First-principles data

Q: What does DFT-PBEsol give for Hg2BiSbO6 (space group R-3, rhombohedral) (remark: doubtful: two programs disagree under PBEsol)?
A: The 589 nm extinction coefficient is 0.784.

Task: estimate the LAK result for In5GaAs3Sb3 (space group Pmm2, orthorhombic) (remark: doubtful).
Answer: 589 nm extinction coefficient 0.844

Q: What does SOGGA11-X give for Tl4CdHgSi2Se8 (space group P-42m) (on the lattice of Tl4CdHgSi2Te8) (remark: doubtful)?
A: The 589 nm extinction coefficient is 0.000.

Q: What does HSE06+D3 give for Sc3SbSe2Te4 (space group Pm, monoclinic) (remark: doubtful)?
A: The 589 nm extinction coefficient is 0.140.

Task: estimate the MS0 result for Sc3SnN2 (space group P63/mmc, hexagonal) (at 6 GPa) (remark: doubtful).
Answer: 589 nm extinction coefficient 2.974

Task: estimate the r2SCANh result for PtTl2F6 (space group P-3m1, trigonal).
Answer: 589 nm extinction coefficient 0.000

Task: estimate the DFT (r2SCAN) result for Mn5Co (space group P-62m, hexagonal) (remark: doubtful: two programs disagree under PBEsol).
Answer: 589 nm extinction coefficient 5.830, real part of the complex refractive index at 193 nm 0.686 and 193 nm extinction coefficient 2.120

Task: estimate the DFT-PBEsol result for Hf7Si (space group I4/mmm) (remark: doubtful: two programs disagree under PBEsol).
Answer: 589 nm extinction coefficient 3.493